First-principles data

When FrTl2Cl3 in I4/mmm is calculated with PET-MAD-S 1.6 (machine-learned potential) (remark: without LO-TO splitting), the highest phonon wavenumber at q = 0 (without LO–TO splitting) is 135 1/cm.
When Ca2MgNi2 in Immm is calculated with PBEsol (remark: without LO-TO splitting), the highest phonon wavenumber at q = 0 (without LO–TO splitting) is 260 1/cm.
We ran PET-OMAD-S (machine-learned potential) on the strontium lanthanum silver germanide SrLaAg₂Ge₂ in P3̄m1 (remark: doubtful: it relaxed to a cell whose proportions differ from the given one's by over 8%; without LO-TO splitting) and found that its highest phonon wavenumber at q = 0 (without LO–TO splitting) is 180 1/cm.
We ran PBEsol on PdAuAg4 in C2/m (remark: without LO-TO splitting) and found that its highest phonon wavenumber at q = 0 (without LO–TO splitting) is 185 1/cm.
When the vanadium germanide V₇Ge in I4/mmm is calculated with PBEsol (remark: without LO-TO splitting), the highest phonon wavenumber at q = 0 (without LO–TO splitting) is 305 1/cm.
We ran PET-OMat-S (machine-learned potential) on the Cr-Fe-Ir compound CrFe₃Ir₄ in I4/mmm (remark: without LO-TO splitting) and found that its highest phonon wavenumber at q = 0 (without LO–TO splitting) is 305 1/cm.
When the Ti-Au-Zn compound TiAuZn₂ in F4̄3m is calculated with PET-OMat-S (machine-learned potential) (remark: without LO-TO splitting), the highest phonon wavenumber at q = 0 (without LO–TO splitting) is 203 1/cm.
When Ti3CoSi2 in Pnnm is calculated with PBEsol (remark: without LO-TO splitting), the highest phonon wavenumber at q = 0 (without LO–TO splitting) is 462 1/cm.
When the Co-Ga-Al compound Co₃GaAl₂ in P4/mmm is calculated with PBEsol (remark: without LO-TO splitting), the highest phonon wavenumber at q = 0 (without LO–TO splitting) is 400 1/cm.
We ran PET-OMAD-S (machine-learned potential) on Ta₂InSe₂S₂ in Imm2 (remark: without LO-TO splitting) and found that its highest phonon wavenumber at q = 0 (without LO–TO splitting) is 353 1/cm.
When the Zn-Al compound Zn₇Al in I4/mmm is calculated with PET-MAD-S 1.6 (machine-learned potential) (remark: without LO-TO splitting), the highest phonon wavenumber at q = 0 (without LO–TO splitting) is 237 1/cm.
We ran PBEsol on the Pd-Ni compound Pd₅Ni₇ in C2/m (remark: without LO-TO splitting) and found that its highest phonon wavenumber at q = 0 (without LO–TO splitting) is 272 1/cm.
We ran EAM (force field) on Fe2Co2Al7 in C2/m (remark: without LO-TO splitting) and found that its highest phonon wavenumber at q = 0 (without LO–TO splitting) is 332 1/cm.
We ran SevenNet-0 (machine-learned potential) on double perovskite Sr₂IrCuO₆ (remark: not the ground state; doubtful: it relaxed to a cell whose proportions differ from the given one's by over 8%; without LO-TO splitting) and found that its highest phonon wavenumber at q = 0 (without LO–TO splitting) is 586 1/cm.
We ran PBEsol on the strontium tin selenide SrSn₂Se₃ in Pmc2₁ (remark: without LO-TO splitting) and found that its highest phonon wavenumber at q = 0 (without LO–TO splitting) is 179 1/cm.
When the Ta-Pt-Cu-Zn compound TaPtCuZn in F4̄3m is calculated with PBEsol (remark: without LO-TO splitting), the highest phonon wavenumber at q = 0 (without LO–TO splitting) is 175 1/cm.
We ran PET-OMat-S (machine-learned potential) on the manganese platinum silicide MnPt₇Si₂ in I4/mmm (remark: not the ground state; without LO-TO splitting) and found that its highest phonon wavenumber at q = 0 (without LO–TO splitting) is 396 1/cm.
We ran PET-OMat-S (machine-learned potential) on SrY4Se5 in C2/m (remark: without LO-TO splitting) and found that its highest phonon wavenumber at q = 0 (without LO–TO splitting) is 224 1/cm.
We ran PBEsol on the Pd-Ag-Cu compound Pd₂AgCu₃ in P4/mmm (remark: without LO-TO splitting) and found that its highest phonon wavenumber at q = 0 (without LO–TO splitting) is 222 1/cm.
When In₂GaTe₂Se in I4mm is calculated with PBEsol (remark: without LO-TO splitting), the highest phonon wavenumber at q = 0 (without LO–TO splitting) is 134 1/cm.
We ran PET-OMat-S (machine-learned potential) on the Sc-Ti-In compound Sc₄TiIn₅ in P4/mmm (remark: without LO-TO splitting) and found that its highest phonon wavenumber at q = 0 (without LO–TO splitting) is 207 1/cm.
We ran PBEsol on Mn5Ir in P-62m (remark: without LO-TO splitting) and found that its highest phonon wavenumber at q = 0 (without LO–TO splitting) is 297 1/cm.
When MgCu2Zn4 in I4/mmm is calculated with PBEsol (remark: without LO-TO splitting), the highest phonon wavenumber at q = 0 (without LO–TO splitting) is 273 1/cm.
We ran PET-OMat-S (machine-learned potential) on the Sc-Co compound Sc₅Co in C2/m (remark: without LO-TO splitting) and found that its highest phonon wavenumber at q = 0 (without LO–TO splitting) is 235 1/cm.